Computed values

Q: What does r2SCAN meta-GGA give for O-site F in ZnO (charge +1) (remark: such values missed their lab check, which had only other elements)?
A: The initial-state Zn 2p binding-energy shift from the perfect crystal (mean over 4 atoms 2.2 Å from the defect's centre) is 0.93 eV.